Computed values

AuGaSSe (space group P63mc) / r2SCAN+D3(BJ) / lowest optical phonon frequency at Γ (imaginary shown as negative) 10.96 cm⁻¹
Ti4Co2Al3Ga3 (space group I4/mmm) / HSE06 hybrid DFT / density of states N(E) averaged over approximately EF ± 0.4 eV 0.474 states/eV per atom / DOS spin polarization near EF -16.71 % / maximum local spin moment 1.325 μ_B
La2Ir2Ni (space group Immm) / DFT (PBEsol) / θD from the mean sound velocity 185.6 K
post-perovskite MgGeO3 (space group Cmcm) / r2SCAN meta-GGA / θD from the mean sound velocity 600.2 K